Formula & Functional & Remark & Result \\
\hline
Ta0.7La0.3O2.2 glass & r²SCAN & a learned potential made the glass & dielectric constant κ (static) 20.7 \\
Ge0.88Ta0.12O2.06 glass & r2SCAN+rVV10 & a learned potential made the glass & density 4.069 g/cc; tensile modulus 43.3 GPa; cation coordination number (mean) 4.18; avg. bond length 1.778 Å; energy of formation from the elements -1.88 eV atom⁻¹ \\
aluminum silicon boron oxynitride glass (Al0.6Si0.26B0.14O1.511N0.08) & r²SCAN & a learned potential made the glass & dielectric constant κ (static) 6.72 \\
Si0.5Al0.4Ge0.1O1.8 glass & r2SCAN with HSE06's shift & a learned potential made the glass & calculated Tauc gap energy ET 5.47 eV; index of refraction at 633 nm 1.553 \\
silicon-nitrogen-hydrogen glass (43 at.% Si, 31 at.% N and 26 at.% H, density 1.986 g/cm³) & r2SCAN+rVV10 & a learned potential made the glass & tensile modulus 81.5 GPa; avg. bond length 1.903 Å; energy of formation from the elements -0.485 eV atom⁻¹; calculated pressure -2.2 GPa \\
Hf0.7Ti0.17Al0.13O1.94 glass & r2SCAN+rVV10 & a learned potential made the glass & density 8.196 g/cc; tensile modulus 152 GPa; cation coordination number (mean) 6.25; avg. bond length 2.062 Å; energy of formation from the elements -3.60 eV atom⁻¹ \\
InSnOx glass (In:Sn = 64:36) & r2SCAN+rVV10 & a learned potential made the glass & density 6.727 g/cc; tensile modulus 119 GPa; cation coordination number (mean) 5.70; avg. bond length 2.122 Å; energy of formation from the elements -1.77 eV atom⁻¹ \\
Hf0.4La0.25Ta0.23Sr0.12O1.87 glass & r2SCAN+rVV10 & a learned potential made the glass & density 7.700 g/cc; tensile modulus 102 GPa; cation coordination number (mean) 6.57; avg. bond length 2.262 Å; energy of formation from the elements -3.56 eV atom⁻¹ \\
Te0.558Ge0.18Si0.14Se0.122 glass & r2SCAN+D3 & a learned potential made the glass & form. energy -0.0291 eV atom⁻¹ \\
amorphous Zn29Sn27In24Ga20 oxide & r²SCAN & a learned potential made the glass & dielectric constant κ (static) 14.7 \\
silicon-carbon-nitrogen-hydrogen glass (47 at.% Si, 16 at.% C, 26 at.% N and 11 at.% H, density 2.764 g/cm³) & r2SCAN with HSE06's shift & a learned potential made the glass; this method failed a lab check: refractive index & index of refraction at 633 nm 2.585 \\
amorphous Ge9Se91 & r2SCAN+rVV10 & a learned potential made the glass & density 4.172 g/cc; tensile modulus 11.6 GPa; CN_avg 2.18; avg. bond length 2.367 Å; energy of formation from the elements 0.0100 eV atom⁻¹ \\
Sn0.66W0.18Ge0.16O2.18 glass & r2SCAN with HSE06's shift & a learned potential made the glass & calculated Tauc gap energy ET 3.39 eV; index of refraction at 633 nm 1.945 \\
Hf0.56La0.44O1.78 glass & r2SCAN with HSE06's shift & a learned potential made the glass & calculated Tauc gap energy ET 5.41 eV; index of refraction at 633 nm 2.062 \\
hafnium oxynitride glass (HfO0.839N0.774) & r2SCAN with HSE06's shift & a learned potential made the glass & calculated Tauc gap energy ET 3.18 eV; index of refraction at 633 nm 2.482 \\
amorphous Al50Hf50 oxynitride with 20% N & r2SCAN+rVV10 & a learned potential made the glass & density 6.874 g/cc; tensile modulus 156 GPa; cation coordination number (mean) 5.25; avg. bond length 1.992 Å; energy of formation from the elements -3.04 eV atom⁻¹ \\
Se0.79Ge0.11Te0.1 glass & r2SCAN with HSE06's shift & a learned potential made the glass & index of refraction at 1550 nm 2.802 \\
Se0.545As0.24Ge0.115Sb0.1 glass & r2SCAN+D3 & a learned potential made the glass & form. energy -0.0991 eV atom⁻¹ \\
amorphous Fe67B15P18 & r²SCAN & a learned potential made the glass & density 6.866 g/cc; CN_avg 11.6; avg. bond length 2.459 Å; energy of formation from the elements -0.104 eV atom⁻¹ \\
silicon scandium oxynitride glass (Si0.8Sc0.2O1.603N0.198) & HSE06 & a learned potential made the glass & calculated Eg (with band tails) 5.01 eV \\
Se0.35Ge0.28Ga0.23Te0.14 glass & r²SCAN & a learned potential made the glass & dielectric constant κ (static) 17.5 \\
Sb0.4Te0.33Ge0.27 glass & r2SCAN+rVV10 & a learned potential made the glass & density 5.828 g/cc; tensile modulus 31.4 GPa; CN_avg 3.06; avg. bond length 2.769 Å; energy of formation from the elements 0.0873 eV atom⁻¹ \\
Nb0.73Al0.21Ti0.06O2.26 glass & r²SCAN & a learned potential made the glass & dielectric constant κ (static) 20.3 \\
Te0.64S0.22Ge0.14 glass & r2SCAN+rVV10 & a learned potential made the glass & density 4.851 g/cc; tensile modulus 17.0 GPa; CN_avg 2.36; avg. bond length 2.584 Å; energy of formation from the elements -0.0166 eV atom⁻¹ \\
La0.73Ba0.17Hf0.1O1.47 glass & r²SCAN & a learned potential made the glass & dielectric constant κ (static) 24.1 \\
B0.64P0.14Mg0.13Si0.09O1.62 glass & r2SCAN+rVV10 & a learned potential made the glass & density 2.229 g/cc; tensile modulus 43.5 GPa; cation coordination number (mean) 3.55; avg. bond length 1.535 Å; energy of formation from the elements -2.59 eV atom⁻¹ \\
amorphous In43Ge22Sn19Si16 oxide & r2SCAN+rVV10 & a learned potential made the glass & density 5.536 g/cc; tensile modulus 95.8 GPa; cation coordination number (mean) 5.18; avg. bond length 2.003 Å; energy of formation from the elements -1.96 eV atom⁻¹ \\
amorphous Ge33As27Te32.8Se7.2 & a learned potential & - & density 5.042 g/cc; atom density 33.10 atoms/nm³; ⟨CN⟩ 2.993 \\
Ge0.43As0.2Te0.19Se0.18 glass & r2SCAN+rVV10 & a learned potential made the glass & density 5.053 g/cc; tensile modulus 32.0 GPa; CN_avg 3.07; avg. bond length 2.534 Å; energy of formation from the elements 0.0171 eV atom⁻¹ \\
Al0.7Mg0.24Y0.06O1.38 glass & r²SCAN & a learned potential made the glass & dielectric constant κ (static) 9.27 \\
amorphous Si52La25Ba23 oxide & r²SCAN & a learned potential made the glass & dielectric constant κ (static) 11.3 \\
As0.43S0.4Se0.17 glass & r2SCAN with HSE06's shift & a learned potential made the glass; this method failed a lab check: Tauc gap, between like materials & calculated Tauc gap energy ET 1.69 eV \\